LAK on r2SCAN geometries run on amorphous InGaZnO4 of low density (5.53 g/cm³), Zn atom (bonded to 3 O; to 4 O without the defect; 2.55 Å from the defect) at interstitial H (charge -1; as a hydroxyl; nearest metals Ga at 2.3 Å, Zn at 2.6 Å, In at 2.8 Å, In at 2.8 Å and Zn at 2.9 Å) (remark: such values missed their lab check; a learned potential made the glass; it may ionize in a larger cell; metals trap two of the electrons, and in HSE06 such forms are almost never as stable as charge +1; includes a lasting rearrangement of the glass; the sign means little, as η is near 1) finished: C_Q(⁶⁷Zn) = 44.9 MHz
HSE06 on r2SCAN geometries run on amorphous 1:3:6 indium-gallium-zinc oxide, Zn atom (bonded to 4 O; 2.52 Å from the defect) at an O vacancy holding two H (charge +2; as one H on metal and a hydroxyl; the missing O was bonded to 1 Ga and 3 Zn; nearest metals Ga at 1.8 Å, Zn at 2.1 Å, Zn at 2.3 Å, Zn at 2.8 Å and Zn at 3.3 Å) (remark: such values missed their lab check; a learned potential made the glass; the structure isn't a minimum in HSE06) finished: C_Q(⁶⁷Zn) = 30.7 MHz